Computed values

scandium iodide (R-3, #148), two-dimensional crystal, 2L by r²SCAN+D3(BJ)-ATM+SOC -> cleaving energy 0.18 J/m2
Fe5Ni (C2/m, #12) by MACE-MPA-0 (machine-learned potential) (remark: not the ground state) -> ΔEf 0.09 eV/atom
Ca2LaN2(11-20) (R-3m, #166), film thickness 5.5 Å by r2SCAN meta-GGA -> electron work function 2.26 eV
Rb2PdF6(111) (Fm-3m, #225), film thickness 19.8 Å by HSE06 hybrid DFT -> ionization energy 8.66 eV
CaZn2Al2, thin (100)-oriented layer, approximately 8 Å thick, with Si on the outermost Al sites by DFT-LDA (remark: doubtful) -> N(E) within ~0.2 eV of EF 0.362 states/eV per atom
Zn2MnPN4 (Fmm2, #42), Si incorporated on the P sublattice, substitution level 1/4 by r2SCAN meta-GGA -> lattice parameter a 6.301 Å, lattice parameter b 6.306 Å, c-axis length 8.626 Å, average bond length at the dopant site (4 nearest neighbors) 1.742 Å, relative variation of the volume per atom 0.290 %
zinc metasilicate(010) (Pnc2, #30), film thickness 10.8 Å by HSE06 hybrid DFT -> conduction band minimum below the vacuum level 3.16 eV
ZrTaW2C4(010) (P21/m, #11), film thickness 4.7 Å by r2SCAN meta-GGA -> electron work function 4.13 eV
Pd5NiGeSi2(010) (Amm2, #38), film thickness 5.6 Å by HSE06 hybrid DFT -> calculated band gap 0.00 eV
Ag3LaGa2O6 (C2/m) by GGA-PBEsol (remark: doubtful) -> mh* (harmonic average over directions) 1.567 m_0
Pd2TeSe2S(100) (P21, #4), film thickness 12.2 Å by GGA-PBEsol -> electron work function 4.43 eV
Ni2In5Au3Ag2 (Imm2, #44) by optPBE-vdW -> N(E) within ~0.4 eV of EF 0.400 states/eV per atom